Computed values

Cs2EuP4O12 (space group I-4); r2SCAN; europium site moment 6.82 Bohr magnetons
rhombohedral HfMg2Ni9 (space group R-3m); r2SCAN; hafnium site moment -0.07 Bohr magnetons
orthorhombic Al2AmCeO6 (space group Imm2); r2SCAN+U; cerium site moment 0.88 Bohr magnetons; americium site moment 5.58 Bohr magnetons
BaSr2CaPd (space group P4/mmm); r2SCAN; barium site moment 0.13 Bohr magnetons; palladium site moment 0.06 Bohr magnetons
YV2Fe10 (space group Immm); r2SCAN; yttrium site moment -0.33 Bohr magnetons; vanadium site moment -1.93 Bohr magnetons
tetragonal B2Fe5Sc2Zn (space group P4/mbm); r2SCAN; scandium site moment -0.40 Bohr magnetons; zinc site moment -0.06 Bohr magnetons; boron site moment -0.19 Bohr magnetons
trigonal O6PuScSr (space group P-31c); r2SCAN+U; plutonium site moment 1.24 Bohr magnetons; oxygen site moment -0.08 Bohr magnetons
C18H14MnN8O4 (space group P-1); r2SCAN+rVV10; manganese site moment 4.20 Bohr magnetons
monoclinic HgO8P2Pu (space group C2/m); r2SCAN+U; plutonium site moment 3.56 Bohr magnetons
tetragonal Mn4RhV5 (space group P4/mmm); r2SCAN; rhodium site moment -0.07 Bohr magnetons
cubic Cr2PdTe4 (space group Fd-3m); r2SCAN+rVV10; palladium site moment -0.17 Bohr magnetons; chromium site moment 3.08 Bohr magnetons; tellurium site moment -0.14 Bohr magnetons
cubic CdGdRh4 (space group F-43m); r2SCAN; gadolinium site moment 7.08 Bohr magnetons; rhodium site moment -0.07 Bohr magnetons
KMgCrF6 (space group P-31c); r2SCAN+U; chromium site moment 2.42 Bohr magnetons
SrRu2O8 (space group R-3); r2SCAN; ruthenium site moment 0.40 Bohr magnetons
triclinic GePuRbSe4 (space group P-1); r2SCAN+rVV10; plutonium site moment 4.86 Bohr magnetons
ZnCrF5 (space group P21/c); r2SCAN+U; chromium site moment 2.38 Bohr magnetons